DFT results

With LDA, we obtain for S1 Se2 Zr1 [Pnma] (compare: elements) a DFT-LDA bandgap Eg of 0.35 eV.
Calculations on Al2 Ba3 Ge3 [P6̄2m] with r2SCAN yield a magnetization M of 0.00 μB per atom.
With PBE, we obtain for Np1 Os1 Pt1 [Cm] an E_f of -0.28 eV per atom.
With r2SCAN, we obtain for Fe4 O7 Rb2 [P3̄1m] a magnetization M of 0.00 μB per atom.
With r2SCAN, we obtain for Ba1 Hf1 O6 Rb1 Ta1 [F4̄3m] a calculated energy gap of 3.33 eV.
Calculations on 4H-barium ruthenate with r2SCAN yield an E_f of -2.05 eV per atom.
With r2SCAN+D4, we obtain for Hf1 Mo1 O7 Te1 [R3] a volume of 18.4 Å³/atom.
With HSE06 under pressure (with r2SCAN's cells and pressures), we obtain for Au1 Cs1 Mg1 Se2 [Cccm] a HSE06 bandgap deformation potential dE_g/dlnV of 3.95 eV and a HSE06 minimum direct gap deformation potential dE_g^dir/d ln V of 3.95 eV.